Calculated properties

With r²SCAN, we obtain for Zr$_2$NiGa intermetallic (P4/mmm, #123) a formation enthalpy of -0.44 eV/atom.
Calculations on Mg4CuS5 (Immm) with MACE-MPA-0 (machine-learned potential) yield a formation enthalpy of -1.11 eV/atom.
Calculations on the hafnium tin telluride Hf$_2$Sn$_3$Te$_{10}$ (P$\bar{3}$m1, #164) with rev-vdW-DF2 yield a formation enthalpy of -0.37 eV/atom.
Calculations on SnAsS$_3$ (C2/m, #12) with LDA yield a formation enthalpy of -0.28 eV/atom.